First-principles data

CaHf5Al2N2 in P-1, far pair; GGA-PBEsol; electronic DOS in a window of about ±0.4 eV centered on the Fermi energy: 0.582 states/eV per atom; defect pairing energy (negative when pairing is favourable): 0.105 eV
Mn3Si in Pmmn, neutral vacancy on the manganese sublattice (VMn) (site 1 of 2), 32-atom cell; GGA-PBEsol (remark: doubtful); electronic DOS in a window of about ±0.4 eV centered on the Fermi energy: 1.070 states/eV per atom; degree of spin polarisation around EF: 4.47 %; net magnetic moment of the simulation cell (spin only): 1.627 Bohr magnetons; largest single-site spin moment (m_max): 1.783 Bohr magnetons
Rh2Te in P31m; r2SCAN meta-GGA; electronic DOS in a window of about ±0.4 eV centered on the Fermi energy: 0.603 states/eV per atom
Sc4RuZnGa2 in R-3m, gold-on-ruthenium substitution (AuRu), 1 in 4; GGA-PBEsol; electronic DOS in a window of about ±0.4 eV centered on the Fermi energy: 0.508 states/eV per atom
CsBiN in C2/m, carbon-on-nitrogen substitution (CN), 1 in 8; GGA-PBEsol; electronic DOS in a window of about ±0.4 eV centered on the Fermi energy: 0.507 states/eV per atom
CrRu2Zn in P4/mmm, magnesium-on-zinc substitution (MgZn), 25% Mg; r2SCAN-L; electronic DOS in a window of about ±0.4 eV centered on the Fermi energy: 0.857 states/eV per atom
YPd2Si2 in I4/mmm, platinum-on-palladium substitution (PtPd), 5.56% Pt; HSE12s; electronic DOS in a window of about ±0.4 eV centered on the Fermi energy: 0.374 states/eV per atom
Pt3GaO8 in R-3m, neutral antisite gallium on the platinum sublattice (GaPt), 24-atom cell; DFT-LDA; electronic DOS in a window of about ±0.4 eV centered on the Fermi energy: 0.661 states/eV per atom
MoVSe2Te2 in Pm; rVV10; electronic DOS in a window of about ±0.4 eV centered on the Fermi energy: 0.609 states/eV per atom; degree of spin polarisation around EF: -14.79 %; largest single-site spin moment (m_max): 0.632 Bohr magnetons
Hf2Mn3Ga in R-3m, scandium-on-hafnium substitution (ScHf), 1 in 8; HSE12s; electronic DOS in a window of about ±0.4 eV centered on the Fermi energy: 0.515 states/eV per atom
TiPtCu2 in P21/m; BLYP (remark: doubtful: the average over energy may be far from the value at the Fermi level itself, and can even change the other way); electronic DOS in a window of about ±0.4 eV centered on the Fermi energy: 0.585 states/eV per atom
Sr5Ga9 in C2/m, neutral Ga vacancy (3-fold site), 42-atom cell; HSE06 hybrid DFT; electronic DOS in a window of about ±0.4 eV centered on the Fermi energy: 0.354 states/eV per atom
Sr2MgPd3Ge4 in P-4m2; optB88-vdW; electronic DOS in a window of about ±0.4 eV centered on the Fermi energy: 0.478 states/eV per atom
Mg5Rh6P in C2/m; v2-sregTM; electronic DOS in a window of about ±0.4 eV centered on the Fermi energy: 0.355 states/eV per atom
Ba6RhPd in C2/m, neutral vacancy on the palladium sublattice (VPd), 32-atom cell; GGA-PBEsol; electronic DOS in a window of about ±0.4 eV centered on the Fermi energy: 0.808 states/eV per atom
Sr2FeAlO6 in P4/mmm; TM; electronic DOS in a window of about ±0.4 eV centered on the Fermi energy: 0.297 states/eV per atom; degree of spin polarisation around EF: -19.92 %; largest single-site spin moment (m_max): 2.466 Bohr magnetons